DFT results

Crystal; System; Theory; Remark; Initial-state ΔBE(O 1s) vs. the O mean in the defect-free film [eV]; Initial-state O 1s core-level binding energy shift relative to the same atom in the defect-free structure [eV]
amorphous In-Ga-O with In:Ga = 1:2; "O atom (bonded to 1 In and 2 Ga; 3.84 Å from the defect) (the lower in shift of 2 such) at an O vacancy (charge +2; the missing O was bonded to 1 In and 2 Ga; nearest metals Ga at 2.0 Å, Ga at 2.1 Å, In at 2.2 Å, Ga at 3.3 Å and Ga at 3.5 Å)"; r²SCAN; "not checked against measurements; a learned potential made the glass; without the cell's charged background, about 0.2 eV higher per unit of positive charge; with the core hole its sign may differ"; 0.24; 0.17
amorphous In-Ga oxide (In:Ga = 2:1); "O atom (of a hydroxyl; neighbours In at 2.18 Å (which has 4 O), In at 2.23 Å (6 O), In at 2.32 Å (7 O); H at 0.980 Å; 0.98 Å from the defect) at interstitial H (charge -1; as a hydroxyl; nearest metals In at 2.6 Å, In at 2.8 Å, In at 2.8 Å, In at 2.8 Å and Ga at 2.8 Å)"; r²SCAN; "not checked against measurements; a learned potential made the glass; metals trap two of the electrons, and in HSE06 such forms are almost never as stable as charge +1; includes a lasting rearrangement of the glass; without the cell's charged background, about 0.2 eV higher per unit of positive charge; with the core hole its sign may differ"; 0.04; 0.57
amorphous Ga-Zn-O with Ga:Zn = 2:1; "O atom (bonded to 2 Ga and 1 Zn; 3.86 Å from the defect) at interstitial H (charge -1; as H on metal; nearest metals Zn at 1.7 Å, Ga at 1.7 Å, Ga at 2.8 Å, Ga at 3.0 Å and Ga at 3.4 Å)"; r²SCAN; "not checked against measurements; a learned potential made the glass; usually not the lowest form at this charge; without the cell's charged background, about 0.2 eV higher per unit of positive charge; with the core hole its sign may differ"; 0.02; -0.09
amorphous In-Ga-Zn oxide (In:Ga:Zn = 2:1:3); "O atom (bonded to 1 In and 2 Zn; 3.32 Å from the defect) at an O vacancy (charge 0; the missing O was bonded to 1 Ga and 2 Zn; nearest metals Ga at 1.4 Å, Zn at 1.5 Å, Zn at 2.1 Å, Zn at 3.1 Å and In at 3.5 Å)"; r²SCAN; "not checked against measurements; a learned potential made the glass; with the core hole its sign may differ"; -0.72; -0.05
amorphous In-Zn-O with In:Zn = 1:2; "O atom (bonded to 4 Zn; 3.13 Å from the defect) at an O vacancy holding one H (charge +1; as H on metal; the missing O was bonded to 1 In and 3 Zn; nearest metals Zn at 1.7 Å, In at 1.9 Å, Zn at 2.2 Å, Zn at 2.7 Å and In at 3.3 Å)"; r²SCAN; "not checked against measurements; a learned potential made the glass; without the cell's charged background, about 0.2 eV higher per unit of positive charge; with the core hole its sign may differ"; 0.65; 0.17
amorphous In-Ga-O with In:Ga = 1:1; "O atom (bonded to 2 In and 1 Ga; 3.77 Å from the defect) at interstitial H (charge -1; as H on metal; nearest metals Ga at 1.5 Å, Ga at 1.7 Å, Ga at 2.9 Å, In at 3.0 Å and In at 3.3 Å)"; r²SCAN; "not checked against measurements; a learned potential made the glass; usually not the lowest form at this charge; without the cell's charged background, about 0.2 eV higher per unit of positive charge; with the core hole its sign may differ"; 0.08; 0.00
amorphous In-Ga-O with In:Ga = 1:5; "O atom (bonded to 1 In and 2 Ga; 2.56 Å from the defect) at an O vacancy (charge 0; the missing O was bonded to 2 In and 2 Ga; nearest metals Ga at 1.0 Å, Ga at 2.2 Å, In at 2.2 Å, In at 2.8 Å and Ga at 3.2 Å)"; r²SCAN; "not checked against measurements; a learned potential made the glass; with the core hole its sign may differ"; 0.46; 0.31
non-crystalline In–Ga–Zn oxide with [In]:[Ga]:[Zn] = 2:3:1; "O atom (bonded to 1 In and 2 Ga; 3.32 Å from the defect) at an O vacancy with one H 5.5 Å away (charge +1; as H on metal; the missing O was bonded to 1 In and 2 Ga; the metals nearest to the vacant site are Ga at 1.8 Å, Ga at 2.1 Å, In at 2.3 Å, Ga at 2.8 Å and Ga at 3.3 Å)"; r²SCAN; "not checked against measurements; a learned potential made the glass; without the cell's charged background, about 0.2 eV higher per unit of positive charge; with the core hole its sign may differ"; -0.07; 0.00